Computed values

CoFeZrNi glass (atomic ratio Co:Fe:Zr:Ni = 37:30:20:13) by r2SCAN meta-GGA (remark: a learned potential made the glass) => density ρ 7.973 g/cm3, mean bond distance 2.669 Å, formation energy relative to the pure elements -0.0529 eV/atom